Computed values

| Crystal | System | Method | Remark | Result |
|---|---|---|---|---|
| Me-amd* + SiH3* formation from SiH3N(C(CH3)(NCH3))(CH3)* on a (111)-oriented Cu surface | Me-amd: N,N'-dimethylacetamidinate | rev-vdW-DF2 | not checked against measurements | reaction energy with each species adsorbed separately -0.13 eV |
| the reaction WO2* → WO* + O* on W(110) | - | RPBE//rev-vdW-DF2 | this method puts whole depositions too far uphill | reaction energy with each species adsorbed separately 0.31 eV |
| bare Ru(0001) | reaction [C4H7O]* + HfCp(NMe2)3 → NMe2* + [C4H7O]Hf(C5H5)(NMe2)2* (HfCp(NMe2)3 = (cyclopentadienyl)tris(dimethylamido)hafnium) at a full inhibitor layer of butanal (bound by butanal → C4H7O* + ½ H2; 3.8 per nm²), less one molecule per cell,, 1.57 nm² cell | r2SCAN+rVV10 | not checked against measurements | E(adsorbed products) − E(separated reactants) -1.42 eV |
| elementary step CH3CCH* → CH2CCH* + H* at the N/Ti-terminated (100) surface of TiN | - | r2SCAN+rVV10//rev-vdW-DF2 | not checked against measurements | reaction energy with each species adsorbed separately -0.07 eV |
| step Al(N(CH3)3)* → Al* + N(CH3)3* on the (110) face of RhAl, Al/Rh-terminated | - | r2SCAN+rVV10//rev-vdW-DF2 | this method puts whole depositions too far uphill | reaction energy with each species adsorbed separately 0.62 eV |
| the reaction NH3* + O* → NH2* + OH* on Mo(110) precovered with 8.0 O per nm² | 1.12 nm² cell | rev-vdW-DF2 | not checked against measurements | reaction energy with each species adsorbed separately 0.29 eV |
| SiH3SiH2SiH2(ads) → SiH3SiH2(ads) + SiH2(ads) on Mo3Si(110) with Si termination | - | optB88-vdW//rev-vdW-DF2 | not checked against measurements; an adsorbate has partly split | reaction energy with each species adsorbed separately -0.83 eV |
| OH-terminated amorphous SiO2 (4.1 OH nm⁻²) | reaction OH* + aniline → NHPh* + H2O, 1.45 nm² cell | ωB97M-V//r2SCAN+rVV10 | not checked against measurements; one patch of a glass that a learned potential made; the gaseous product is hardly bound there; the slab has a lower form | E(adsorbed products) − E(separated reactants) 0.38 eV |
| Si2N2O in non-crystalline form | reaction Si-O + H2O → Si-OH + H-O of one molecule with one Si-O bond, lowest found in a search over such bonds | PBE0-D3(BJ) on r2SCAN+rVV10 geometries | the same calculation in r2SCAN+rVV10 missed its lab check on reaction energies; a learned potential made the glass | E(product) − E(empty glass) − E(free molecule) -0.92 eV |
| fragmentation of a C6 chain adsorbed on Rh(211) into surface-bound CCCC and C2 | chain-C6: a chain of bare carbon atoms | r2SCAN+rVV10//rev-vdW-DF2 | not checked against measurements; the slab's lower magnetic state isn't used | reaction energy with each species adsorbed separately -0.84 eV |
| NH2/H-terminated Si(100)-(2×1) (one of each per dimer, all NH2 on the same side of the dimer row) | reaction N-H* + SiMe3(NMe2) → N-SiMe3* + HNMe2 (SiMe3(NMe2) = (dimethylamino)trimethylsilane), 1.18 nm² cell | rev-vdW-DF2//r2SCAN+rVV10 | not checked against measurements | E(adsorbed products) − E(separated reactants) -0.70 eV; ΔEr for non-interacting reactants going to non-interacting products -0.31 eV; E_des of the gaseous product 0.39 eV |
| reaction of Al(CH3CH(CH2)CH3)3I* with TaI4* to form Al(CH3CH(CH2)CH3)2I* and Ta(CH3CH(CH2)CH3)I4* on aluminum-terminated Al3Ta(110) | - | rev-vdW-DF2 | this method puts whole depositions too far uphill | reaction energy with each species adsorbed separately 0.69 eV |